Computed values

Formula & Case & Method & Remark & Result \\
\hline
gas-phase reaction Al(dmap)I2 → Al(CH3N(CH2)CH2CH(CH3)O)I + HI & dmap: 1-dimethylamino-2-propoxide & RPBE//PBE0-D3(BJ) & the same calculation in ωB97M-V missed its lab check on main-group barriers; a bond opens before this saddle, over an unknown barrier & ΔH‡_298 (single step) 231.1 kJ/mol \\
gas-phase reaction Ni(EtCp)2 + H2 → Ni(EtCp)H + EtCpH & - & ωB97M-V//PBE0-D3(BJ) & not checked against measurements; oxidative addition wasn't searched & one-step activation enthalpy at 298 K relative to the separated reactants 155.0 kJ/mol; G$_{TS}$ − ΣG(separated reactants) at 298 K and 1 bar, one step 189 kJ/mol; G$_{TS}$ − ΣG(separated reactants) at 500 K and 1 bar, one step 214 kJ/mol; G$_{TS}$ − ΣG(separated reactants) at 700 K and 1 bar, one step 239 kJ/mol \\
the gas-phase reaction CoCp(CO) + B(OH)(OSiH3)2 → CoH(OB(OSiH3)2)Cp(CO) & second reactant: a molecular model of boron's hydroxyl; surface modeled: silica & r2SCAN-D4//ωB97X-D3(BJ) & not checked against measurements & activation enthalpy at 298 K relative to the separated reactants on the singlet surface 41.3 kJ/mol \\
gas-phase reaction SiHMe3 + NH3 → SiHMe2(NH2) + CH4 & - & ωB97M-V//PBE0-D3(BJ) & not checked against measurements; the barrier from the reactants' complex may be much higher & one-step activation enthalpy at 298 K relative to the separated reactants 208.2 kJ/mol; G$_{TS}$ − ΣG(separated reactants) at 298 K and 1 bar, one step 248 kJ/mol; G$_{TS}$ − ΣG(separated reactants) at 500 K and 1 bar, one step 278 kJ/mol; G$_{TS}$ − ΣG(separated reactants) at 700 K and 1 bar, one step 307 kJ/mol \\
the gas-phase reaction Y(NEt2)3 + NH3 → Y(NH2)(NEt2)2 + HNEt2 & - & r2SCAN-D4//PBE0-D3(BJ) & not checked against measurements; the saddle lies below the separated products; the reactants first form a complex; the barrier from the reactants' complex may be much higher & one-step activation enthalpy at 298 K relative to the separated reactants -58.3 kJ/mol \\
gas-phase reaction Hf(NHMe)(NMe2)3 → HfH(NMe2)3 + HN=CH2 & - & ωB97M-V//PBE0-D3(BJ) & not checked against measurements; the saddle lies below the separated products & ΔH^‡(298 K), single step 173.4 kJ/mol; one-step free-energy barrier, ΔG‡, at T = 298 K and p = 1 bar 181 kJ/mol; one-step free-energy barrier, ΔG‡, at T = 500 K and p = 1 bar 184 kJ/mol; one-step free-energy barrier, ΔG‡, at T = 700 K and p = 1 bar 187 kJ/mol \\
gas-phase reaction ZrEt4 → ZrHEt3 + C2H4 & - & PBE0-D3(BJ)//ωB97M-V & not checked against measurements; the saddle lies below the separated products & ΔH^‡(298 K), single step 102.1 kJ/mol \\
bimolecular gas-phase addition step H$_2$ + RuO$_4$ → RuH(O)$_3$(OH) & - & CCSD(T)//ωB97X-D3(BJ) & not checked against measurements; its basis overbinds saddles with such heavy atoms, so the barrier is probably too low & activation enthalpy at 298 K relative to the separated reactants on the singlet surface 229.8 kJ/mol \\